Computed values

At the GGA-PBEsol level, a sheet of In2Te3 (biaxially strained in plane by -1%) shows a near-Fermi-level density of states (DOS, window half-width ≈ 0.2 eV) of 0.393 states/eV per atom and an average in-plane stress (tensile positive) of -0.950 N/m.
At the r²SCAN level, LuYIn4Ga2 (Pmm2) (biaxial ε∥ = +3%, (001) plane) shows a near-Fermi-level density of states (DOS, window half-width ≈ 0.2 eV) of 0.403 states/eV per atom.